First-principles data

crystal; space group; system; functional; remark; result
Mg14SiBi; Amm2; -; rSCAN; -; density of electronic states g(E) within roughly 0.4 eV on either side of the Fermi level 0.388 states/eV per atom
Ti8C5; R-3m, no. 166; -; DFT-PBEsol; doubtful: the average over energy may be far from the value at the Fermi level itself, and can even change the other way; density of electronic states g(E) within roughly 0.4 eV on either side of the Fermi level 0.490 states/eV per atom
Hf7CN6; R-3m, no. 166; +1% biaxial strain in the (0001) plane; DFT-r2SCAN; -; "density of electronic states g(E) within roughly 0.4 eV on either side of the Fermi level 0.278 states/eV per atom; strain energy 3.583 meV per atom; direction-averaged in-plane stress σ_ip (positive for tension) 4.983 GPa"
Mn2Ba2Sb2O; P63/mmc, no. 194; +2% biaxial strain in the (0001) plane, other dimensions held; AM05; -; "density of electronic states g(E) within roughly 0.4 eV on either side of the Fermi level 0.440 states/eV per atom; spin polarisation in the vicinity of the Fermi level -50.17 %; maximum local spin moment 4.244 μ_B"
W3ReS4Se4; P3m1; +2% biaxial strain in the (0001) plane; PBE+rVV10L; -; density of electronic states g(E) within roughly 0.4 eV on either side of the Fermi level 0.257 states/eV per atom
Co4Ge7Si; C2, no. 5; -0.75% uniaxial strain along [100]; RPBE; -; density of electronic states g(E) within roughly 0.4 eV on either side of the Fermi level 0.418 states/eV per atom
RuPdIr2Si8; P2/m; at 2.5 GPa; DFT-PBE; -; density of electronic states g(E) within roughly 0.4 eV on either side of the Fermi level 0.353 states/eV per atom
Cu2NiTi3S8; R-3m; +1.6% biaxial strain in the (0001) plane, other dimensions held; DFT-PBE; -; "density of electronic states g(E) within roughly 0.4 eV on either side of the Fermi level 0.411 states/eV per atom; spin polarisation in the vicinity of the Fermi level 12.70 %; maximum local spin moment 0.871 μ_B; strain energy 5.070 meV per atom; direction-averaged in-plane stress σ_ip (positive for tension) 2.979 GPa"
Nb5HfC5; Cm, no. 8; -; DFT-PBEsol; -; density of electronic states g(E) within roughly 0.4 eV on either side of the Fermi level 0.286 states/eV per atom
Hf3Si4C3Ge4; R3m, no. 160; -; DFT (LDA); -; density of electronic states g(E) within roughly 0.4 eV on either side of the Fermi level 0.425 states/eV per atom
NbTa2N3; Imm2, no. 44; -0.75% uniaxial strain along [010]; DFT-PBEsol; -; "density of electronic states g(E) within roughly 0.4 eV on either side of the Fermi level 0.086 states/eV per atom; strain energy 1.549 meV per atom; stress along the uniaxial loading direction (positive for tension) -6.021 GPa"
HfWS2Se2; Pm, no. 6; on the lattice of WMoS2Se2; DFT-r2SCAN; -; density of electronic states g(E) within roughly 0.4 eV on either side of the Fermi level 0.434 states/eV per atom